Cl-passivated Ge(111), one Cl per top Ge, with 2.4 nm⁻² O added by adsorption, removal of one surface atom as GeCl(g), 1.25 nm² cell
functional: RPBE//r2SCAN+rVV10
remark: not checked against measurements; a rebuilt layer, which a real surface needn't reach; an upper bound
removal energy (at the easiest site found, with any ligands taken from the surface): 1.37 eV